According to PET-OMAD-S (machine-learned potential), SrYScTe4 [P2/m] (+1.6% biaxial strain in the (001) plane) has a strain energy of 3.279 meV atom⁻¹ and an average in-plane stress (tensile positive) of 0.933 GPa.

At the mBEEF level, As2BGa [R3m] (+0.5% biaxial strain in the (10-10) plane) shows a strain energy of 0.766 meV atom⁻¹ and an average in-plane stress (tensile positive) of 1.228 GPa.

At the DFT (LDA) level, HfZrS4 [P-3m1] (+0.75% biaxial strain in the (0001) plane) shows a strain energy of 1.055 meV atom⁻¹ and an average in-plane stress (tensile positive) of 1.268 GPa.

According to r2SCAN+D3(BJ), AuPS2 [Pm] (+2% biaxial strain in the (100) plane, other dimensions held) has a strain energy of 7.315 meV atom⁻¹ and an average in-plane stress (tensile positive) of 2.562 GPa.

At the DFT-r2SCAN level, CrLu2O6 [I-42m] (+4.5% shear strain between [110] and [001]) shows a strain energy of 2.159 meV atom⁻¹ and a shear stress of 1.188 GPa.

According to DFT-PBEsol, GaNbO4 [C2/m] (+0.75% biaxial strain in the (001) plane) has a strain energy of 1.456 meV atom⁻¹ and an average in-plane stress (tensile positive) of 2.483 GPa.

At the DFT-PBEsol level, I4InNaRb2 [P2/m] (+1.5% biaxial strain in the (100) plane) shows a strain energy of 0.861 meV atom⁻¹ and an average in-plane stress (tensile positive) of 0.215 GPa.

At the DFT-r2SCAN level, Hg3Zn2Te5 [I-4m2] (+2.4% uniaxial strain along [001], other dimensions held) shows a strain energy of 3.310 meV atom⁻¹ and a uniaxial normal stress (compression negative) of 1.342 GPa.